Calculations on HCOOH* decomposition to COOH* and H* on the (211) face of rhodium carrying 1.7 acetylacetonate groups per square nanometer (1.78 nm² cell, acac: acetylacetonate) with harmonic transition-state theory on RPBE//rev-vdW-DF2 (remark: no saddle, as the path falls straight to the products) yield a log10 of the forward rate constant in s⁻¹ at 200 °C of 10.4, a log10 of the forward rate constant in s⁻¹ at 300 °C of 10.7, a log10 of the forward rate constant in s⁻¹ at 400 °C of 11.0 and a log10 k_b (s⁻¹ per site, unit coverages) at 300 °C of 3.0.